| compound | system | functional | remark | result |
|---|---|---|---|---|
| free sheet of graphene | one impact of a neutral 15 eV Ar atom, incident along the normal, on a line that passes 1.10 Å from C at the top and 1.11 Å from C at the top, slab at 0 K, depths below the host's highest atom, negative above it | r²SCAN molecular dynamics | one trajectory, not a mean | projectile kinetic energy at 1.3 fs 15.02 eV; projectile kinetic energy at 9 fs 14.64 eV; projectile kinetic energy at 16.9 fs 11.80 eV; projectile kinetic energy at 27.2 fs 2.74 eV; projectile kinetic energy at 29.7 fs 1.27 eV; projectile kinetic energy at 63.5 fs 1.35 eV |
| uncovered Al(111) substrate | one impact of a neutral 25 eV Ar atom, launched straight down at a 0 K slab, toward a spot 0.1 Å from the highest Al atom, on a line 0.10 Å from a top Al and 1.54 Å from another Al 2.5 Å below the top, depths counted down from the highest host atom, negative values lying above it | r²SCAN molecular dynamics | one trajectory, not a mean | projectile kinetic energy at 68.5 fs 0.01 eV; projectile kinetic energy at 111.9 fs 0.09 eV; projectile kinetic energy at 154.7 fs 0.32 eV; projectile kinetic energy at 197.6 fs 0.70 eV; projectile kinetic energy at 256 fs 1.27 eV; projectile kinetic energy at 283.3 fs 1.35 eV |
| α-quartz SiO2(0001) with 9.7 geminal silanols per nm² after 9.7 OH per nm² were exchanged for F | one impact of a neutral 50 eV Ar atom, impinging normally, impact parameters 1.19 Å (F, 1.3 Å above the top) and 1.39 Å (Si, at the top), slab 0 K, depth below the host's uppermost atom, negative if above | r²SCAN molecular dynamics | one trajectory, not a mean | projectile kinetic energy at 378.8 fs 2.37 eV |
| fluorinated monoclinic HfO2(-111), with 18.3 F per nm² | one impact of a neutral 25 eV Ar atom, incident at 55° from the normal, on a line that passes 1.85 Å from F 1.2 Å above the top and 0.91 Å from F 0.9 Å above the top, slab at 0 K, depths below the host's highest atom, negative above it | r²SCAN molecular dynamics | the total energy wasn't well conserved; one trajectory, not a mean | projectile kinetic energy at 36.8 fs 22.97 eV; projectile kinetic energy at 42.9 fs 21.88 eV; projectile kinetic energy at 57.5 fs 14.06 eV; projectile kinetic energy at 66.9 fs 7.55 eV; projectile kinetic energy at 80.7 fs 3.24 eV; projectile kinetic energy at 130.1 fs 3.11 eV |